{"compound": "Si: the Si(001) surface with 1 Al, 2 O and 1 H added, structure 2f836e", "method": "DFT (r2SCAN)", "relative energy (starting structure = 0) [eV]": -1.42}